* wurtzite AlN in P63mc, C on N's site next to Sc on Al's site, charge 0, spin 1/2, about C3v symmetry, nucleus: N with 4 Al at 1.88 to 1.90 Å, 2.93 Å from the atom with the most spin, mean of 3 alike: hybrid DFT (HSE06) principal component of A(¹⁴N) with the smallest absolute value 3.66 MHz, ¹⁴N principal hyperfine coupling constant (middle by magnitude) 3.73 MHz, A(¹⁴N) principal value (largest in magnitude) 11.1 MHz, core polarisation term of the ¹⁴N isotropic HFCC -2.29 MHz